First-principles data

Formula & Symmetry & Method & Net moment [μB per atom] \\
\hline
ScTiAl2O6 & R3 & LAK & 0.10 \\